DFT results

SnSi2C3 (#119)
functional: DFT-PBEsol
elastic stiffness c13: 125.2 GPa
elastic stiffness c33: 309.3 GPa
elastic stiffness c44: 172.1 GPa

6H-SiC (P63mc), +1.5% biaxial strain in the (0001) plane
functional: GFN1-xTB (tight binding)
calculated E_gap: 2.3 eV
expt.: unstrained SiC (6H, P63mc): band gap = 3.03 eV (300 K)

Ba3V2P4O18 (P-1)
functional: DFT-r2SCAN
magnetic moment per atom: 0.0 μ_B/atom

lanthanum lutetium aluminum oxide (LaLuAl2O6) (#125)
functional: DFT-r2SCAN
hole effective mass mh* harmonically averaged over directions: 1.167 m₀